PBE predicts that a neutral vacancy on the sulfur sublattice (V$_{S}$) in a sheet of Hf$_{3}$S$_{2}$Se$_{2}$Te$_{2}$ (27-atom supercell) has a density of states N(E) averaged over approximately E$_{F}$ ± 0.4 eV of 0.319 states/eV per atom.

PBE predicts that neutral antisite niobium on the aluminum sublattice (Nb$_{Al}$) (next to 8 Al, 3 Nb and 1 Ta) in ordered Ta$_{0.5}$Nb$_{0.5}$Al$_{3}$ [C2/m] (24-atom supercell) has a density of states N(E) averaged over approximately E$_{F}$ ± 0.4 eV of 0.324 states/eV per atom.

PBE predicts that HfC [I4/mmm] (under -0.8% of biaxial strain in the (001) plane) has a density of states N(E) averaged over approximately E$_{F}$ ± 0.4 eV of 0.140 states/eV per atom.

PBE+D3(BJ) predicts that antimony at the tellurium position (Sb$_{Te}$) (site 3 of 4) in 1T'-MoTe$_{2}$ (1/16 substitution) has a density of states N(E) averaged over approximately E$_{F}$ ± 0.4 eV of 0.361 states/eV per atom.

LAK gives Si$_{4}$Ge$_{3}$C [P$\bar{4}$3m] a density of states N(E) averaged over approximately E$_{F}$ ± 0.4 eV of 0.030 states/eV per atom.

PBE predicts that ZrPtSi2 [Pmn21] has a density of states N(E) averaged over approximately E$_{F}$ ± 0.4 eV of 0.332 states/eV per atom.

PBEsol gives FeIrAl2 [Fm-3m] (remark: doubtful) a density of states N(E) averaged over approximately E$_{F}$ ± 0.4 eV of 0.613 states/eV per atom and a spin polarization P close to the Fermi level of -20.50 %.

PBE gives TaNb$_{2}$Ge$_{6}$ [C222] a density of states N(E) averaged over approximately E$_{F}$ ± 0.4 eV of 0.357 states/eV per atom and a mixing energy relative to TaGe$_{2}$ and NbGe$_{2}$ in the P6222 structure of -1.196 meV per atom.